ScGaAl2S6 (scandium gallium aluminum sulfide) [C2/c] by hybrid DFT (HSE06) → calculated direct gap Eg^dir 2.35 eV, calculated fundamental gap including spin–orbit effects 2.20 eV
Sr3CoRu2O9 (strontium cobalt ruthenium oxide) [P-3m1] by r²SCAN+U → V/N 12.2 Å³/atom
Sr3Mo2N6 (strontium molybdenum nitride) [Imm2] by DFT (r2SCAN) → conduction-band density-of-states effective mass 1.7 m₀, effective density of states for electrons at T = 300 K 5.5e+19 cm⁻³, splitting between the lowest and second-lowest conduction bands 0.50 eV, hole effective mass mp* 1.9 m₀, valence band DOS mass 4.6 m₀, effective density of states at the valence band edge at 300 K 2.5e+20 cm⁻³
intermetallic In2Bi [I4/mmm] by r²SCAN+rVV10 → reflectivity (450 nm) 74 %, reflectivity (550 nm) 77 %, reflectivity (633 nm) 78 %, reflectivity (650 nm) 78 %
AgMg(SO4)2 [C2/m] by DFT (r2SCAN) → average silver spin moment with its induced spin polarisation included 1 μB
Ba2InIrO6 [C2/m] by DFT (r2SCAN) → magnitude of the spin contribution to the iridium magnetic moment in the presence of SOC 0.72 μB, magnitude of the spin contribution to the oxygen magnetic moment in the presence of SOC 0.10 μB, total ms (with SOC) 1.72 μB per formula unit
intermetallic La2Ga3 [Cmcm] by DFT (r2SCAN) → real part ε1 of the complex permittivity for 633 nm light 5.3, imaginary part of the dielectric function at 633 nm 19
intermetallic BaAg2Sn2 [I4/mmm] by DFT (r2SCAN) → Ba-5d N(EF) per eV per Ba atom 0.61, Ag-4d N(EF) per eV per Ag atom 0.073, Sn-5s N(EF) per eV per Sn atom 0.087, Sn-5p N(EF) per eV per Sn atom 0.60
Mg4Pt2GaSi (magnesium platinum gallium silicide) [P-6m2] by DFT (r2SCAN) → C11 229 GPa, C12 104 GPa, C13 34.4 GPa, C33 161 GPa, C44 59.5 GPa
BaCaAu2Ge2 [P-3m1] by DFT (r2SCAN) → C11 132 GPa, C12 38.5 GPa, C13 44.1 GPa, C33 67.1 GPa, C44 30.1 GPa, C14 3.8 GPa
intermetallic Zn2GaAl9 [P4/mmm] by DFT (r2SCAN) → electric field gradient (EFG) Vzz at gallium nuclei 0.42 ×10²¹ V/m², asymmetry parameter η of the Ga EFG tensor 0.00, Ga quadrupolar coupling constant CQ (absolute value) 1.74 MHz, position of the highest-frequency peak in the gallium NQR spectrum 0.868 MHz
Ba2V2O5 (barium vanadium oxide) [P4/mmm] by hybrid DFT (HSE06) → calculated VBM–CBM gap 0.20 eV
LaRh4Sn6 [I-42m] by DFT (r2SCAN) (remark: metallic, and in good metals electrons carry most of the heat) → B/G ratio 2.13, longitudinal speed of sound 4.63 km s⁻¹, shear wave velocity 2.49 km s⁻¹, mean sound speed 2.78 km s⁻¹, Debye temperature θD 297 K, minimum lattice thermal conductivity 0.69 W/(m K)
Li9CrN5 (lithium chromium nitride) [P-1] by r²SCAN shifted to the HSE06 gap → calculated absorption threshold measured from the band-gap energy 0.05 eV, threshold energy for direct absorption of 10 per micrometer 2.48 eV, absorption coefficient at 589 nm from direct transitions 0.00 per μm, ideal solar cell efficiency for a 0.5 μm thick absorber with direct absorption only 16.1 %
Fr2HoAgF6 (francium holmium silver fluoride) [Fm-3m] by hybrid DFT (HSE06) (remark: 4f levels left out) → calculated VBM–CBM gap 5.13 eV
Tl2SrZnF6 (thallium strontium zinc fluoride) [C2/m] by r²SCAN shifted to the HSE06 gap → threshold energy for direct absorption of 1 per micrometer 5.40 eV, calculated absorption threshold measured from the band-gap energy 0.12 eV, threshold energy for direct absorption of 10 per micrometer 5.65 eV, absorption coefficient at 589 nm from direct transitions 0.00 per μm, ideal solar cell efficiency for a 0.5 μm thick absorber with direct absorption only 0.0 %
LiYbO2 (lithium ytterbium oxide) [I4_1/amd] by r²SCAN shifted to the HSE06 gap → static refractive index n(0) 1.77, high-frequency dielectric constant 3.14, 589 nm refractive index 1.79, birefringence Δn at long wavelengths 0.014, Δn at 589 nm 0.017, reciprocal dispersive power 55
Pd3PtSi4 (palladium platinum silicide) [Pm] by DFT (r2SCAN) → calculated fundamental gap including spin–orbit effects 0.00 eV
MnNb(PO4)2 [P2_1/m] by r²SCAN+U → Nb quadrupolar coupling constant CQ (absolute value) 98.2 MHz, position of the highest-frequency peak in the niobium NQR spectrum 16.3 MHz
C6H12CaO12S2 [P-1] by r²SCAN+rVV10 → rigidity modulus 8.6 GPa, Young's modulus (Y) 22.9 GPa, transverse contraction ratio 0.34, density ρ 1.86 g/cm^3, bulk modulus under hydrostatic loading 19.7 GPa, Ranganathan–Ostoja-Starzewski anisotropy index 8.0
Fr3Ca2I2Br5 [I4/mmm] by r²SCAN+rVV10 → average electron effective mass 0.32 m₀
La5Ga4SnSb10 (lanthanum gallium tin antimonide) [P1] by r²SCAN+rVV10 → Fermi-level DOS including spin-orbit effects 0.14 per eV per atom
intermetallic Mg4Au5Bi [P4/mmm] by DFT (r2SCAN) → ΔHf -0.46 eV per atom
YSc2SiC [P4/mmm] by DFT (r2SCAN) → Y-4d N(EF) per eV per Y atom 0.56, Sc-3d N(EF) per eV per Sc atom 0.77, Si-3p N(EF) per eV per Si atom 0.015, C-2p N(EF) per eV per C atom 0.032